We ran RPBE at r2SCAN's lattice on Be on In's site next to O on P's site in zinc-blende InP (F-43m) (charge +2, Cs symmetry) and found that its d(Be–O) at the defect (64-atom host supercell, 1 k-point) is 1.509 Å.
We ran DFT-r2SCAN on a Be-for-Si substitution next to the O interstitial (Be_Si–Oᵢ) in 4H-SiC (4H polytype, charge 0, Cs symmetry) and found that its d(Be–O) at the defect (96-atom host supercell, 1 k-point) is 1.496 Å and its net integrated spin magnetization is 0 Bohr magnetons.